formula & system & functional & remark & result \\
\hline
a-GaZnO (Ga:Zn = 1:1) & O atom (bonded to 1 Ga and 2 Zn; 3.11 Å from the defect) at an O vacancy (charge 0; the missing O was bonded to 1 Ga and 2 Zn; nearest metals Ga at 1.5 Å, Zn at 1.6 Å, Zn at 1.7 Å, Zn at 3.5 Å and Zn at 3.6 Å) & HSE06 on r2SCAN geometries & such values missed their lab check; a learned potential made the glass & ¹⁷O quadrupolar coupling constant C_Q 5.60 MHz \\
amorphous In-Ga-Zn-O (In:Ga:Zn = 1:4:1) & O atom (bonded to 3 Ga; 1.67 Å from the defect) at interstitial H (charge -1; as a hydroxyl; nearest metals Ga at 2.3 Å, Ga at 2.4 Å, Ga at 2.6 Å, Ga at 2.7 Å and Ga at 2.8 Å) & HSE06 on r2SCAN geometries & such values missed their lab check; a learned potential made the glass; metals trap two of the electrons, and in HSE06 such forms are almost never as stable as charge +1; includes a lasting rearrangement of the glass & ¹⁷O quadrupolar coupling constant C_Q 4.26 MHz \\
amorphous In-Ga-Zn-O (In:Ga:Zn = 10:1:1) & O atom (bonded to 4 In at 2.07 to 2.33 Å), defect-free, melt-quenched sample 6 & r2SCAN with semicore states & such values missed their lab check; a learned potential made the glass & ¹⁷O quadrupolar coupling constant C_Q 1.62 MHz \\
a-GaZnO (Ga:Zn = 5:1) & O atom (bonded to 3 Ga; 3.77 Å from the defect) at interstitial H (charge -1; as a hydroxyl; nearest metals Ga at 2.4 Å, Ga at 2.6 Å, Zn at 2.6 Å, Ga at 2.7 Å and Zn at 2.9 Å) & HSE06 on r2SCAN geometries & such values missed their lab check; a learned potential made the glass; metals trap two of the electrons; includes a lasting rearrangement of the glass & ¹⁷O quadrupolar coupling constant C_Q 6.33 MHz \\
amorphous In-Ga-Zn-O (In:Ga:Zn = 1:3:6) & O atom (bonded to 2 Ga and 1 Zn; 3.77 Å from the defect) at an O vacancy (charge +2; the missing O was bonded to 1 Ga and 3 Zn; nearest metals Zn at 2.3 Å, Zn at 2.5 Å, Zn at 2.6 Å, Ga at 2.8 Å and Zn at 3.2 Å) & LAK on r2SCAN geometries & such values missed their lab check; a learned potential made the glass; includes a lasting rearrangement of the glass & ¹⁷O quadrupolar coupling constant C_Q 4.65 MHz \\
a-InGaO (In:Ga = 2:1) & O atom (bonded to 4 In at 2.13 to 2.27 Å), defect-free, melt-quenched sample 7 & r2SCAN with semicore states & such values missed their lab check; a learned potential made the glass & ¹⁷O quadrupolar coupling constant C_Q -1.55 MHz \\
a-InGaO (In:Ga = 1:5) & O atom (bonded to 1 In and 2 Ga at 1.86 to 2.17 Å), defect-free, melt-quenched sample 8 & r2SCAN with semicore states & such values missed their lab check; a learned potential made the glass & ¹⁷O quadrupolar coupling constant C_Q 4.41 MHz \\
a-InGaO (In:Ga = 1:1) & O atom (bonded to 3 Ga at 1.83 to 2.00 Å), defect-free, melt-quenched sample 5 & LAK on r2SCAN geometries & such values missed their lab check; a learned potential made the glass & ¹⁷O quadrupolar coupling constant C_Q 4.82 MHz \\
a-InGaZnO$_4$ cooled at a rate of 3 × 10¹² K/s & O atom (bonded to 3 Ga; 3.09 Å from the defect) at an O vacancy holding one H (charge -1; as H on metal; the missing O was bonded to 2 In and 1 Zn; nearest metals In at 1.8 Å, In at 1.9 Å, Zn at 2.2 Å, Ga at 3.3 Å and Zn at 3.5 Å) & r2SCAN meta-GGA & such values missed their lab check; a learned potential made the glass; it may ionize in a larger cell; metals trap two of the electrons, and in HSE06 such forms are almost never as stable as charge +1 & ¹⁷O quadrupolar coupling constant C_Q 5.25 MHz; quadrupolar asymmetry 0.30 \\
amorphous In-Ga oxide (In:Ga = 1:2) & O atom (bonded to 1 In and 3 Ga at 1.90 to 2.26 Å), defect-free, quenched sample 6 & LAK on r2SCAN geometries & such values missed their lab check; a learned potential made the glass; the sign means little, as η is near 1 & ¹⁷O quadrupolar coupling constant C_Q 1.53 MHz \\